Simulation summary

PBE0-D3(BJ)/SMD//B3LYP-D4 run on aqueous oxidation of the Ge-Si bond of Ge(OH)-Si at a corner of a ten-atom cage cut from silicon and capped with H, as on a (111) face, with Si elsewhere (a cluster model of SiGe) by peracetic acid, 3 further explicit waters, etchant at 1 mol/L, an alternative to the lowest path found, multistep oxidation (remark: this method missed its lab check; ωB97M-V's barriers for Ge and SiGe are far above those from measured etch rates) finished: effective activation Gibbs energy at 25 °C (maximum rise above the lowest preceding minimum, reactants included) = 71.0 kJ/mol
optB88-vdW//rev-vdW-DF2 run on HCOOH* → HCO* + OH* on Mo(110) precovered with 10.7 O atoms/nm², 1.12 nm² cell (remark: the same calculation in rev-vdW-DF2 missed its lab check on clean surfaces' barriers; the layer rearranges into a lower form than its reference; the layer has a lower arrangement that the search missed; the barrier may be far too high, as the path may not begin at the reactant's lowest pose; counts from the reactant's rearranged layer; the top may be too high, as its layer is in a higher form than the reactant's) finished: ETS − EIS, with the adsorbed reactant as initial state = 0.53 eV
HSE06 run on β-Si3N4 (P63/m), Os on Si's site, charge +2, spin 1, about Cs symmetry, nucleus: N with 2 Si at 1.76 to 1.79 Å and 1 Os at 1.86 Å, 1.86 Å from the atom with the most spin, mean of 2 alike (remark: the ground state is unsure) finished: ¹⁴N isotropic hyperfine coupling constant = 2.18 MHz, nitrogen-14 anisotropic hyperfine parameter (A∥ − a)/2 = 4.86 MHz, site spin magnetisation (Voronoi-cell integration) = 0.214 electrons, spin-up minus spin-down s occupation in the atom's PAW sphere = 0.004 electrons, PAW-sphere p spin population of the atom = 0.133 electrons
r2SCAN+rVV10 run on B-Y codoped zincblende AlN with 4.17% and 4.17% of the cations replaced, respectively, stress-free, one quasi-random Al44B2Y2N48 cell finished: ECN of Al = 4.0, average first-shell bond length of Al = 1.893 Å, ECN of Y = 4.0, average first-shell bond length of Y = 2.170 Å, ECN of B = 3.9, average first-shell bond length of B = 1.675 Å
ωB97M(2) with measured sublimation enthalpies run on reaction Cu(hfac)(vtms)(g) + 8 O3(g) + 5/2 H2(g) → Cu(s) + vtms(g) + 5 CO2(g) + 8 O2(g) + 6 HF(g), hfac: hexafluoroacetylacetonate, vtms: vinyltrimethylsilane, SiC5H12 (remark: the same calculation in ωB97M-V missed its lab check) finished: enthalpy change of the reaction at 298 K = -34.83 eV
r2SCAN on HSE06 geometries run on alpha-germanium, phosphorus-vacancy complex, at the measured lattice, charge 0, spin 1/2, about Cs symmetry, nucleus: Ge with 4 Ge at 2.45 to 2.46 Å, 4.16 Å from the atom with the most spin (remark: probably depends on the cell's size; sensitive to the k-mesh) finished: site spin magnetisation (Voronoi-cell integration) = 0.034 electrons
r2SCAN+rVV10 run on RuAl(110)/FE-Hf0.5Zr0.5O2(001) (Pca2_1)/RuAl(110) junction at zero bias (short circuit), 8 cation planes thick, ordered alloy, CsCl-type RuAl strained to fit the film, abrupt single-domain model, polarization counted from cubic fluorite, with 1 O added for each outermost cation at its top interface, polarized toward the top interface, planes counted from the interface that the polarization points away from (remark: not checked against measurements) finished: electronic density of states D(EF) in cation layer 7 = 0.0030 per eV per cation, electronic density of states D(EF) in cation layer 8 = 0.041 per eV per cation
a mean-field microkinetic model on r2SCAN+rVV10//rev-vdW-DF2 (worse than guessing on published processes) run on ABC-type thermal ALD of Rh on Rh(100) (A = CpRh(CO)2, B = O2, C = H2), doses: 10 Pa for 2 s then 100 Pa for 10 s then 100 Pa for 10 s, with 5 s purges (remark: this model missed its lab check; the precursor already loosens a ligand as it lands; the model has no sink for the precursor's carbon, so any that stays limits growth; saturation is unsure, as dense layers rebuild the surface; self-limited growth) finished: net Rh gain per ALD cycle at a substrate temperature of 100 °C = 4.0 atoms/nm², net Rh gain per ALD cycle at a substrate temperature of 200 °C = 6.7 atoms/nm², net Rh gain per ALD cycle at a substrate temperature of 300 °C = 4.5 atoms/nm², net Rh gain per ALD cycle at a substrate temperature of 400 °C = 3.5 atoms/nm²